Computed values

| formula | case | method | remark | log10(rate on TiN(100) / rate on Si3N4) at 150 °C | log10(rate on TiN(100) / rate on Si3N4) at 250 °C | log10(rate on TiN(100) / rate on Si3N4) at 350 °C |
|---|---|---|---|---|---|---|
| pristine TiN(100) compared to amorphous Si3N4 bearing NH2 (4.3 nm⁻²) and NH (4.3 nm⁻²) | initial uptake of (ethylcyclopentadienyl)(pyrrolyl)ruthenium with no inhibitor, precursor at 10 Pa | transition-state theory on r²SCAN+rVV10 (no better than guessing on published processes) | this method missed its lab check on sticking probabilities; first steps on ideal surfaces, not a film's selectivity; one patch of a glass that a learned potential made; the slab has a lower form; this approach missed its lab check on selectivity; uptake on Si3N4 may be too high; uptake on TiN(100) may be too high | 9.8 | 8.8 | 8.0 |